Compound & Symmetry & Method & Average volume per atom [Å³/atom] \\
\hline
inverse Heusler Fe2CoSi & F-43m & PBEsol & 10.6 \\